First-principles data

hydroxylated (-111) surface of monoclinic HfO2, bearing 2.3 terminal and 2.3 bridging OH groups per square nanometre, reaction O-H* + ZrCp(NMe2)3 → O-Zr(C5H5)(NMe2)2* + HNMe2 (first ligand exchange), 1.31 nm² surface cell
functional: r²SCAN+rVV10
zero-point vibrational contribution to ΔE_ads in the pre-reaction state: 0.04 eV
ΔZPE of reaction (separated reactants → separated products): 0.02 eV

H-terminated Ge(100)-(2×1) with one H per dimer atom, reaction Ge-H* + Ta(NMe2)5 → Ge-NMe2* + TaH(NMe2)4 (ligand's swap with surface hydrogen), 1.28 nm² surface cell
functional: r²SCAN+rVV10
zero-point vibrational contribution to ΔE_ads in the pre-reaction state: 0.01 eV
ΔZPE of reaction (separated reactants → separated products): 0.01 eV

amorphous SiO2 with 1.4 free OH per nm², etch step (*O)2SiF2 + Cl2(g) → (*O)SiClF2 + *OCl (Cl2 breaking the Si-O back bond; once the site has reacted with 1 HF), at the Si that starts bonded to F at 1.58, F at 1.58, O at 1.59 and O at 1.61 Å, whose 1.61 Å bond breaks, 1.45 nm² cell
functional: r²SCAN+rVV10
remark: one patch of a glass that a learned potential made; one site of one small amorphous model; the surface is metastable, as it has a lower form
vibrational zero-point correction to ΔE_ads of the unreacted molecule: 0.02 eV

Si0.5Ge0.5(100) surface with OH on the Si atom and H on the Ge atom of every dimer, on alternating sides of the dimer row, etch step (*Ge)2(*GeH)Si(OH) + HCl(g) → (*Ge)2SiCl(OH) + *GeH2 (HCl breaking the Si-Ge dimer bond), cleavage of the 2.46 Å bond of the Si initially coordinated by O at 1.66 Å and Ge at 2.39, 2.39 and 2.46 Å, cell area 1.22 nm²
functional: r²SCAN+rVV10
remark: one random arrangement of the alloy
vibrational zero-point correction to ΔE_ads of the unreacted molecule: 0.07 eV
ΔZPE of reaction, from isolated reactants to product: 0.07 eV

GaN(0001):Cl (3 Cl per 4 top Ga), ligand transfer Cl* + Hacac → acac* + HCl, which hands acac to a top Ga atom (originally bonded to 3 N and 2 Cl), 1.05 nm² surface cell
functional: r²SCAN+rVV10
remark: the polar slab has an unscreened field
change in zero-point energy on adsorption, before reaction: 0 eV